Computed values

compound; space group; case; functional; result
C4H6N4O3Se2; P-1; at 2 GPa; r2SCAN+rVV10; m_e* 2.12 m0
ordered Cs₂Zn₀.₅Cd₀.₅SbH; Pm; -; hybrid DFT (HSE06); volume 38.1 Å^3/atom